| Crystal | Space group | System | Functional | Remark | Result |
|---|---|---|---|---|---|
| amorphous InGaZnO4 quenched at 3 K/ps | - | O atom (bonded to 2 In, 1 Ga and 1 Zn at 1.93 to 2.24 Å), pristine, quenched model 7 | LAK on r²SCAN geometries | such values missed their lab check; a learned potential made the glass | NQCC C_Q for ¹⁷O 3.04 MHz |
| reaction Ru(CH2CHCHCH2)(PhEt)* → Ru(PhEt)* + CH2CHCHCH2* on Ru(0001) precovered with 7.5 H per nm² | - | 1.59 nm² cell, PhEt: ethylbenzene | harmonic transition-state theory on rev-vdW-DF2 | this method missed its lab check on clean surfaces' barriers; the barrier may be far too high, as the path may not begin at the reactant's lowest pose; DFT didn't follow the whole path; may be too fast, as any rise to the separated fragments isn't counted | log10(k_f/s⁻¹) at 200 °C 2.1; log10(k_f/s⁻¹) at 300 °C 3.9; log10(k_f/s⁻¹) at 400 °C 5.2; log10 of the reactive sticking coefficient at 300 °C, neglecting site blocking by the layer 0.0 |
| F in place of one Si atom 0.6 Å below the Si-terminated hexagonal MoSi2(10-11) surface | - | relaxed F position: off-site | rev-vdW-DF2 | this method missed its lab check on pure metals; metastable, as a structure with a displaced host atom lies over 1 eV lower | energy to replace one silicon atom with fluorine, referred to gaseous HF less half a molecule of H2 and to solid silicon 0.33 eV; seg. energy (ref. like site at depth 4.5 Å, negative favors this site) -2.88 eV |
| metathesis reaction TiF4 + SiH2I2 → TiF3I + SiH2FI in the gas phase | - | - | transition-state theory with Eckart tunneling on ωB97M-V//ωB97X-D3(BJ) | not checked against measurements | log10 of the high-pressure-limit rate constant (cm³ molecule⁻¹ s⁻¹) at 100 °C -24.2; log10 of the high-pressure-limit rate constant (cm³ molecule⁻¹ s⁻¹) at 200 °C -22.1; log10 of the high-pressure-limit rate constant (cm³ molecule⁻¹ s⁻¹) at 300 °C -20.7; log10 of the high-pressure-limit rate constant (cm³ molecule⁻¹ s⁻¹) at 400 °C -19.8 |
| bare TiN(100) | - | reaction [C5H7O2]* + Ru(tmm)(CO)3 → [C5H7O2]Ru(tmm)(CO)2* + CO (Ru(tmm)(CO)3 = tricarbonyl(trimethylenemethane)ruthenium) at a full inhibitor layer of acetylacetone (enol) (bound by Hacac → C5H7O2* + ½ H2; 3.4 per nm²), less one molecule per cell,, 1.78 nm² cell, gas at 10 Pa | transition-state theory on optB88-vdW//r²SCAN+rVV10 | not checked against measurements; a structure isn't fully relaxed; from a constrained structure, not a true saddle; with estimated vibrations | log10 of the reactive sticking probability at 250 °C -24.8 |
| monoclinic HfO2 | P21/c | vacancy of Hf, charge -3, spin 1/2, about C1 symmetry, nucleus: Hf with 7 O at 1.95 to 2.28 Å, 4.65 Å from the atom with the most spin | r²SCAN on HSE06 geometries | this charge is never the stable one; the isotropic part lacks core polarization | isotropic hyperfine coupling constant of ¹⁷⁷Hf 1.92 MHz; axial hyperfine constant b of hafnium-177 with A∥ = a + 2b 0.33 MHz |
| gaseous InCl(PH3) | - | name: chloro(phosphine)indium | ωB97X-D3(BJ) | - | In Hirshfeld charge 0.29 e; Cl Hirshfeld charge -0.37 e; phosphine Hirshfeld charge 0.08 e |
| clean Co(0001) surface | - | reaction Ru(tmm)(CO)3 → Ru(tmm)(CO)2* + CO* (Ru(tmm)(CO)3 = tricarbonyl(trimethylenemethane)ruthenium) at a full inhibitor layer of butanethiol (bound by BuSH → C4H9S* + ½ H2; 6.1 per nm²), slab cell with a surface area of 1.47 nm² | optB88-vdW//r²SCAN+rVV10 | not checked against measurements; other bonds change too; the inhibitors move aside, over an unknown barrier; the top may be a constrained point on the way into the layer | TS energy relative to separated reactants 6.82 eV; TS energy on the inhibited surface relative to that on the uninhibited surface, each at its best site 9.04 eV |
| 4-formula-unit SrTiO3 perovskite supercell with 1 La substituted for Sr and 1 Al for Ti | - | single-domain (001) film at 0 K, biaxial strain of +3%, lowest-energy atomic arrangement found, space group P1, pseudocubic basis with a ≤ b, constant-strain values | LDA | the same calculation in r2SCAN+rVV10 missed its lab check; for one orientation of the dopants; the cell is polar, so this may be a frozen ferroelectric's response; r2SCAN+rVV10 missed a lab check of how strain shifts anatase's soft mode; omits the quantum motion that keeps real SrTiO3 non-polar | change in out-of-plane polarization from 0 to 1 MV/cm, for the softer sign of the field 3.78 μC cm⁻²; electrostatic energy density stored at 1 MV/cm in the dielectrically softer direction along the film normal 1.89 J/cm³ |
| process Br2 + Ga(OH)2(PH2)(H2O) → PH2Br + GaBr(OH)2(H2O) in the aqueous phase | - | 1 M undissociated species in pure water, implicit solvent only | PBE0-D3(BJ)/SMD//B3LYP-D4 | checked against only a few measurements | ΔG at 25 °C -201.0 kJ mol⁻¹ |
| Nb(110) with 0.8 F per nm² on its terrace | - | etch step *NbF + *F → NbF2(g) (the Nb is an adatom, and takes F from the terrace), 1.23 nm² cell | r²SCAN+rVV10 | - | Nb-F separation at the saddle point (bond formed in the reaction) 2.67 Å; Nb-F distance at the transition state, a bond that the reaction breaks, shorter of two 2.70 Å; Nb-F distance at the transition state, a bond that the reaction breaks, longer of two 4.14 Å; lower bound on the imaginary frequency of the transition state 146 1/cm |
| interstitial H in non-crystalline In-Zn oxide of metal ratio In:Zn = 2:1 | - | sample #2, 168 atoms | HSE06 | a learned potential made the glass; not checked against measurements; the RPA puts such levels lower in energy | depth of the (+1/-1) level below the conduction band edge with each charge state at its most stable site and only the hydride counted at -1 -1.30 eV; defect level +1/-1 below E_C (positive = below the CBM), with each charge state at its minimum-energy site -0.89 eV |